## 4H-silicon carbide (P6$_{3}$mc), Cd$_{\mathrm{Si}}$, 4H structure, Si h-site, defect charge 0, spin state S = 1, approximate point group Cs
DD-PBE0 on HSE06 geometries results
remark: such values missed their lab check; not corrected for spin contamination; values under 150 MHz may be the supercell's
spin-spin dipolar zero-field splitting parameter D: 1610 MHz
absolute value of the rhombic ZFS parameter E (spin-spin part): 64 MHz